CsSrH3 in Pm-3m by DD-RSH-CAM with spin-orbit coupling -> calculated electronic band gap 5.38 eV